{"formula": "ZrSSe", "sg": "P6_3mc, no. 186", "xc": "DFT (r2SCAN)", "DOS near EF (about ±0.4 eV) [states/eV per atom]": 0.129}
{"formula": "MgZnO2", "sg": "Pmc2_1, no. 26", "case": "(010) face, slab thickness = 16.8 Å", "xc": "rigid-ion Morse (force field)", "surface energy σ [J/m²]": 1.22}